Calculated properties

Calculations on NaZnAsO₄ [I4̄] with HSEsol yield a calculated smallest direct gap of 5.124 eV.